Calculated properties

When F on O's site next to Mg on Ti's site in rutile TiO2 (space group P42/mnm) (charge 0, spin 1/2, about C1 symmetry, nucleus: Ti with 5 O at 1.81 to 2.06 Å and 1 F at 2.09 Å, 2.06 Å from the atom with the most spin) is calculated with r2SCAN on HSE06 geometries (remark: this charge is never the stable one; in a test radical the isotropic part was over 25% off the all-electron value), the A<sub>iso</sub>(⁴⁷Ti) is 5.20 MHz and the axial component of the ⁴⁷Ti hyperfine tensor, (A∥ − a<sub>iso</sub>)/2 is -0.26 MHz.